| Formula | Space group | Method | ΔE_mix vs. C2/c Ta2SnO6 and C2/c Nb2SnO6 [meV/atom] |
|---|---|---|---|
| triclinic Sn2NbTa3O12 | P1 | PBEsol0+SOC | -0.114 |